Simulation summary

At the r2SCAN level, a Ga atom (bonded to 5 O; 3.52 Å from the defect) at an O vacancy holding two H (charge 0; as two H on metals; the missing O was bonded to 1 Ga and 2 Zn; nearest metals Zn at 1.7 Å, Ga at 2.2 Å, Zn at 2.6 Å, Zn at 3.3 Å and Ga at 3.7 Å) in amorphous InGaZnO4 of low density (5.53 g/cm³) (remark: such values missed their lab check; a learned potential made the glass; includes a lasting rearrangement of the glass) shows a quadrupole coupling C_Q of ⁷¹Ga of 15.9 MHz and a field-gradient asymmetry η of 0.77.